DFT results

When the (111) surface of L12 MnPt3 (Pm-3m) (11.2 Å film) is calculated with optB86b-vdW (remark: doubtful: it includes the strain energy of another functional's geometry), the surface energy is 2.06 J m-2. When a Zn-for-Ni substitution (next to 4 Co, 4 Fe and 4 Ni) in Fe-Co-Ni compound Fe<sub>2</sub>Co<sub>3</sub>Ni<sub>3</sub> (No. 99) (dopant: Zn, 8.33%) is calculated with DFT (PBEsol), the length of lattice vector a is 3.504 angstrom, the length of lattice vector c is 6.930 angstrom, the mean distance between the dopant and its 12 nearest neighbours is 2.498 angstrom and the volume change per atom is 0.547 %. When TiCo5 (R32) is calculated with MEAM (force field), the Γ-point frequency of the computational cell's topmost phonon branch is 312.3 cm^-1 and the alloy formation energy referenced to the P63/mmc phases of titanium and cobalt is -175.0 meV/atom. When the Ag-Ir compound AgIr<sub>3</sub> (No. 221) is calculated with MACE-MPA-0 (machine-learned potential), the alloy formation energy referenced to the Fm-3m phases of iridium and silver is 480.6 meV/atom. When GaBAl<sub>6</sub>N<sub>8</sub> (No. 216) is calculated with PBE+D3(BJ) (remark: doubtful: it includes the strain energy of another functional's geometry), the E<sub>f</sub> is -1.20 eV/atom. When the (11-20) face of BeSnAs<sub>2</sub> (beryllium tin arsenide) (No. 160) (4.0 Å slab) is calculated with HSE06 hybrid DFT, the computed electronic band gap is 1.44 eV. We ran LDA+U on an atomically thin sheet of Cr<sub>2</sub>F<sub>3</sub>Cl<sub>3</sub> (No. 146) (2 monolayers) and found that its net magnetic moment μ is 0.75 Bohr magnetons per atom. When an In-for-Pt substitution in TaPtSe<sub>4</sub> (tantalum platinum selenide) (No. 164) (1 of 4 replaced) is calculated with optB88-vdW, the near-Fermi-level density of states (DOS, window half-width ≈ 0.4 eV) is 0.466 states/eV per atom. When the Sc-Ni compound ScNi<sub>2</sub> (No. 227) is calculated with r2SCAN meta-GGA, the near-Fermi-level density of states (DOS, window half-width ≈ 0.4 eV) is 0.767 states/eV per atom. When Ru<sub>4</sub>GeP (No. 99) is calculated with r2SCAN meta-GGA, the computed electronic band gap is 0.00 eV. We ran LAK on a neutral Al monovacancy in Ga<sub>2</sub>AlInO<sub>6</sub> (gallium aluminum indium oxide) (No. 146) (40-site supercell, all Δμ = 0 relative to the elemental phases) (remark: doubtful: it includes the strain energy of another functional's geometry) and found that its defect formation enthalpy ΔH<sub>f</sub> is 13.39 eV. We ran DFT (PBEsol) on CdHgSSe (No. 160) and found that its length of lattice vector a is 4.237 angstrom and its length of lattice vector c is 20.72 angstrom. We ran EAM (force field) on the (100) surface of Ni3Fe (I4/mmm) (3.5 Å film) and found that its surface energy is 1.85 J m-2. When a neutral Ge monovacancy (site 3 of 9) in ordered Sn<sub>0.1</sub>Ge<sub>0.9</sub> (No. 8) (tin-rich, 30 atoms/cell) is calculated with DFT (PBEsol), the defect formation enthalpy ΔH<sub>f</sub> is 0.93 eV. When ZrSn<sub>3</sub>AsTe<sub>7</sub> (No. 8) (two dopants in close proximity) is calculated with PET-OMat-S (machine-learned potential) (remark: doubtful: the cells may differ in a second way, such as a distortion that only some of them made, so their differences needn't come from the stated change), the pair association energy (negative favors association) is -1.864 eV. When the (11-20) face of ordered Mg<sub>0.75</sub>Zn<sub>0.25</sub>O (No. 156) (4.9 Å slab) is calculated with DFT (PBE), the average nearest-neighbor distance is 1.920 angstrom, the distance between the top and bottom atomic planes of the slab is 3.303 angstrom and the smallest interatomic separation is 1.882 angstrom.